When orthorhombic Al2NP [Pmma, #51] is calculated with PET-MAD-S 1.6+D3(BJ) (machine-learned potential) (remark: doubtful: the cells may differ in a second way, such as a distortion that only some of them made, so their differences needn't come from the stated change), the V/N is 14 A^3/atom.
We ran r2SCAN+rVV10 on orthorhombic ScInTe3 [Cmc21, #36] (remark: doubtful: it includes the strain energy of another functional's geometry) and found that its ΔEf is -0.9 eV/atom.
When orthorhombic IrCuAl2 [Cmme, #67] is calculated with r2SCAN meta-GGA, the calculated VBM–CBM gap is 0.0 eV.
We ran vdW-DF-C09 on InGa6Sb5As2 [R3m] and found that its DOS within ~0.4 eV of EF is 0.051 states/eV per atom.
When hcp magnesium metal (+1% (0001) biaxial strain) is calculated with DFT (PBEsol) (remark: doubtful), the DOS within ~0.2 eV of EF is 0.383 states/eV per atom.
When orthorhombic Hf3TiTa4Si4 [Amm2, #38] (uniaxial strain ε = -2% along [010]) is calculated with HSE06 hybrid DFT, the DOS within ~0.4 eV of EF is 0.349 states/eV per atom.
We ran AM05 on tetragonal RbCl2 [I4/mmm, #139] (-1.5% (110) biaxial strain) and found that its reciprocal of the direction-averaged inverse hole effective mass is 1.246 m0, its elastic strain energy is 1.225 meV per atom and its mean in-plane normal stress in the tension-positive convention is -0.390 GPa.
When C4H12F4O2Se2Sn2 [P-1] (at 1.5 GPa) is calculated with PET-OMat-S+D3(BJ) (machine-learned potential) (remark: without LO-TO splitting), the highest phonon wavenumber at q = 0 (without LO–TO splitting) is 3116 cm-1.